{"compound": "Hf1 Pd1 Ta1 Ti1", "space_group": "No. 99", "method": "HISS", "computed band-gap energy [eV]": 0.00}
{"compound": "Bi1 Cd2 O6 Sb1", "space_group": "No. 146", "method": "SevenNet-l3i5 (machine-learned potential)", "bulk modulus K [GPa]": 104}
{"compound": "Y3PSe2", "space_group": "P-3m1", "method": "PBEsol", "mean atomic volume [Å^3/atom]": 22.7}
{"compound": "Ir2 Pt2 Rh3", "space_group": "No. 12", "method": "HSE12s", "computed band-gap energy [eV]": 0.00}
{"compound": "epsilon-TaN", "space_group": "No. 189", "system": "bismuth on the tantalum site (6-fold site), 1-in-18 replacement", "method": "r2SCAN", "lattice constant a [Å]": 5.252, "length of lattice vector c [Å]": 2.955, "mean dopant–neighbour distance over the 6 closest atoms [Å]": 2.363, "per-atom volume change ΔV/V_0 [%]": 3.077}
{"compound": "Ta2GaC MAX phase", "system": "lead on the tantalum site, 1-in-16 replacement", "method": "HSE06", "electronic density of states near the Fermi level (within about 0.4 eV) [states/eV per atom]": 0.304}
{"compound": "B1 C3 Cr8", "space_group": "No. 89", "method": "PBEsol", "E_form [eV/atom]": -0.14}
{"compound": "Al1 In1 P1 Sb1", "space_group": "No. 25", "system": "neutral phosphorus antisite on the indium site (site 2 of 3), 24-atom supercell, elemental reference states", "method": "r2SCAN+rVV10", "remark": "doubtful: it includes the strain energy of another functional's geometry", "energy of formation [eV]": 2.21}
{"compound": "Ba2 O3 Zn1", "space_group": "No. 15", "system": "bismuth on the zinc site, 1-in-4 replacement", "method": "AM05", "M_tot per cell [μB]": 1, "largest single-site spin moment (m_max) [μB]": 0.415}
{"compound": "Cd2 Se1 Te3 Zn2", "space_group": "No. 5", "method": "DD-RSH-CAM", "computed width of the largest electronic gap close to E_F [eV]": 1.989, "computed electronic gap between occupied and empty levels [eV]": 1.989}
{"compound": "Au6 Ca1 La5", "space_group": "No. 12", "system": "neutral gold vacancy (next to 6 Au, 2 Ca and 6 La), 24-atom supercell, elemental reference states", "method": "AM05", "remark": "doubtful: it includes the strain energy of another functional's geometry", "energy of formation [eV]": 1.91}
{"compound": "V4WIr5", "space_group": "P4/mmm", "system": "(110) surface, 5.8 Å film", "method": "r2SCAN", "mean NN distance [Å]": 2.596, "slab thickness between the outermost nuclei [Å]": 3.785, "shortest nearest-neighbor distance [Å]": 2.548}
{"compound": "K2 Pd3 Te4(001) slab", "space_group": "No. 69", "system": "slab thickness = 6.7 Å", "method": "HSE06", "conduction band minimum below the vacuum level [eV]": 2.65}
{"compound": "VRu2Ga", "space_group": "Fm-3m", "system": "neutral Ga-on-V antisite, 32-atom cell, from the pure elements", "method": "SOGGA", "remark": "doubtful: it includes the strain energy of another functional's geometry", "energy of formation [eV]": 0.58}
{"compound": "Ag1 Ba2 Zn7", "space_group": "No. 115", "system": "aluminum on the zinc site (site 3 of 5), 1-in-28 replacement", "method": "PBEsol", "electronic density of states near the Fermi level (within about 0.4 eV) [states/eV per atom]": 0.611}
{"compound": "C1 Co1 Pt1 Y2", "space_group": "No. 123", "system": "zinc on the cobalt site, 1-in-6 replacement", "method": "r2SCAN", "energy of substitution [eV]": 0.81}
{"compound": "Ge1 K1 N1 O1", "space_group": "No. 29", "method": "GAM", "computed band-gap energy [eV]": 3.03}
{"compound": "V", "space_group": "No. 229", "system": "platinum at a substitutional site, 12.5% Pt doping", "method": "HSE06", "electronic density of states near the Fermi level (within about 0.4 eV) [states/eV per atom]": 0.761}
{"compound": "In1 Pd4 Sc2 Y1", "space_group": "No. 166", "system": "neutral yttrium antisite on the indium site, periodic cell with 32 atoms", "method": "r2SCAN+rVV10", "electronic density of states near the Fermi level (within about 0.4 eV) [states/eV per atom]": 0.570}
{"compound": "Sc5Co2Te", "space_group": "Fmmm", "system": "Bi substituting for Sc (4-fold site), 1 in 20", "method": "PET-MAD-S 1.6 (machine-learned potential)", "energy of substitution [eV]": -0.67}
{"compound": "Pb3 Se2 Sn1 Te2(010) slab", "space_group": "No. 8", "system": "slab thickness = 6.6 Å", "method": "HISS", "computed band-gap energy [eV]": 0.93}
{"compound": "Cd1 Mg1 Te6 Zn4", "space_group": "No. 25", "method": "HSE06", "computed width of the largest electronic gap close to E_F [eV]": 2.107, "computed electronic gap between occupied and empty levels [eV]": 2.107}
{"compound": "Mo8 Nb1(110) slab", "space_group": "No. 139", "system": "slab thickness = 6.7 Å", "method": "LDA", "electronic density of states near the Fermi level (within about 0.2 eV) [states/eV per atom]": 1.054}
{"compound": "Li1 Ni2 P2", "space_group": "No. 139", "system": "aluminum on the lithium site, 1-in-5 replacement", "method": "r2SCAN+SOC", "energy of substitution [eV]": 1.77}